Simulation summary

[DFT (LDA)] tetragonal Co2YSiP (I4mm, #107): density of states within about 0.4 eV of the Fermi level = 0.694 states/eV per atom, spin polarisation near the Fermi level = 6.54 %, largest spin moment on one atom = 0.190 μB